Calculations on silicon-doped tetragonal-phase ZrO₂ (P42/nmc), doping level 6.25% of cation sites (εxx = εyy = 0% referred to the polar phase's (001) plane, this phase's own lowest-energy orientation, one SQS realization, Zr₃₀Si₂O₆₄) with r2SCAN+rVV10 (remark: the tetragonal cell is distorted, and is tetragonal only on average) yield a mean Bader charge of Si of 3.31 e, a mean Bader charge of Zr of 2.69 e and a mean Bader charge of O of -1.37 e.
Calculations on silicon-doped tetragonal-phase Hf₀.₅Zr₀.₅O₂ (P42/nmc), doping level 6.25% of cation sites (zero external stress, random alloy modelled by one Hf₁₅Zr₁₅Si₂O₆₄ SQS) with r2SCAN+rVV10 (remark: the tetragonal cell is distorted, and is tetragonal only on average) yield a mean Bader charge of Si of 3.31 e, a mean Bader charge of Hf of 2.74 e, a mean Bader charge of Zr of 2.70 e and a mean Bader charge of O of -1.38 e.
With r2SCAN+rVV10, we obtain for silicon-doped tetragonal-phase Hf₀.₅Zr₀.₅O₂ (P42/nmc), doping level 6.25% of cation sites (εxx = εyy = -1% referred to the polar phase's (111) plane, this phase's own lowest-energy orientation, one SQS realization, Hf₁₅Zr₁₅Si₂O₆₄) (remark: the tetragonal cell is distorted, and is tetragonal only on average) a mean Bader charge of Si of 3.31 e, a mean Bader charge of Hf of 2.73 e, a mean Bader charge of Zr of 2.70 e and a mean Bader charge of O of -1.38 e.
Calculations on zinc-blende-type GaN alloyed with Si, with cation-site fractions of 6.25% Si and 2.08% compensating vacancies (zero external stress, random alloy modelled by one Ga₄₄Si₃N₄₈ SQS) with r2SCAN+rVV10 yield a mean Bader charge of Si of 3.14 e, a mean Bader charge of Ga of 1.66 e and a mean Bader charge of N of -1.72 e.
Calculations on cation-codoped polar orthorhombic HfO₂ containing Si (6.25% of cation sites) and Ce (6.25% of cation sites) (zero external stress, random alloy modelled by one Hf₂₈Si₂Ce₂O₆₄ SQS) with r2SCAN+rVV10 yield a mean Bader charge of Si of 3.28 e, a mean Bader charge of Hf of 2.73 e, a mean Bader charge of Ce of 2.42 e and a mean Bader charge of O of -1.37 e.
Calculations on silicon-doped o-HfO₂ (Pbcn), dopant content 6.25% of cation sites (εxx = εyy = +3% referred to the polar phase's (111) plane, this phase's own lowest-energy orientation, one SQS realization, Hf₃₀Si₂O₆₄) with r2SCAN+rVV10 yield a mean Bader charge of Si of 3.31 e, a mean Bader charge of Hf of 2.74 e and a mean Bader charge of O of -1.39 e.
With r2SCAN+rVV10, we obtain for silicon-doped tetragonal-phase HfO₂ (P42/nmc), doping level 3.12% of cation sites (zero external stress, random alloy modelled by one Hf₃₁SiO₆₄ SQS) a mean Bader charge of Si of 3.30 e, a mean Bader charge of Hf of 2.74 e and a mean Bader charge of O of -1.38 e.